| Crystal | Space group | System | Theory | Remark | Energy of formation [eV] |
|---|---|---|---|---|---|
| hexagonal Nb5Pt3O | P6_3/mcm, hexagonal | neutral platinum-on-niobium antisite defect (8-fold site), pure-element reservoirs, 36-atom supercell | DFT-PBEsol | doubtful | 0.46 |
| Pb4Sn3S6Se | Cm | neutral Pb vacancy (site 1 of 4), 42-atom cell, from the pure elements | DFT-r2SCAN | doubtful | 1.29 |
| monoclinic SrMg6In6 | C2/m, monoclinic | neutral magnesium vacancy (site 2 of 3), pure-element reservoirs, 26-atom supercell | DFT-PBEsol | doubtful | 0.69 |
| SrLa2Ag2Al7 | C2/m | neutral Al vacancy (6-fold site), 36-atom cell, from the pure elements | DFT-PBEsol | - | 2.14 |
| tetragonal Ta2VPd9 | P4/mmm, tetragonal | neutral palladium-on-tantalum antisite defect, pure-element reservoirs, 24-atom supercell | DFT (LDA) | not the ground state; doubtful: it includes the strain energy of another functional's geometry | 0.19 |
| monoclinic Ti2Sn2S5Se3 | Cm, monoclinic | neutral tin-on-selenium antisite defect (next to 2 Sn and 1 Ti), pure-element reservoirs, 24-atom supercell | SevenNet-l3i5+D3(BJ) (machine-learned potential) | - | 0.04 |
| orthorhombic Y2PtZn3 | Pmm2, orthorhombic | neutral zinc vacancy (next to 3 Zn), pure-element reservoirs, 24-atom supercell | r2SCAN+D3(BJ)-ATM | - | 1.63 |
| tetragonal HfZr12Al3 | P4/mmm, tetragonal | neutral hafnium-on-aluminum antisite defect (site 1 of 2), pure-element reservoirs, 32-atom supercell | DFT-HSE06 | doubtful: it includes the strain energy of another functional's geometry | 1.91 |
| monoclinic KNaIn2I4 | P2/m, monoclinic | neutral indium-on-sodium antisite defect, pure-element reservoirs, 32-atom supercell | PET-MAD-S 1.6 (machine-learned potential) | - | 1.83 |
| monoclinic In2Al2N3Sb | Pm, monoclinic | neutral indium-on-aluminum antisite defect (site 4 of 4), pure-element reservoirs, 32-atom supercell | SevenNet-0 (machine-learned potential) | doubtful: it relaxed to a cell whose proportions differ from the given one's by over 8% | 2.49 |
| tetragonal BaIrGa6 | P4/mmm, tetragonal | neutral gallium vacancy (next to 5 Ga), pure-element reservoirs, 32-atom supercell | DFT-PBEsol | - | 1.30 |
| rhombohedral Hf2GaC | R-3m, rhombohedral | neutral carbon vacancy, pure-element reservoirs, 28-atom supercell | PET-OMat-S (machine-learned potential) | - | 3.18 |
| monoclinic Ca3Ga5 | P2_1/m, monoclinic | neutral hydrogen at an interstitial site, Ga-rich environment, 32 atoms per supercell | DFT-PBEsol | - | -0.22 |
| orthorhombic Si5C | Cmc2_1, orthorhombic | neutral silicon vacancy (site 5 of 5), C-rich environment, 60 atoms per supercell | DFT-HSE06 | doubtful: it includes the strain energy of another functional's geometry | 1.57 |
| tetragonal ScSi2TaO8 | I-4, tetragonal | neutral oxygen vacancy (site 2 of 2), pure-element reservoirs, 24-atom supercell | WC | doubtful: it includes the strain energy of another functional's geometry | 5.50 |
| hexagonal LaRh3Ga2 | P6/mmm, hexagonal | neutral lanthanum vacancy, pure-element reservoirs, 36-atom supercell | DFT-r2SCAN | - | 3.92 |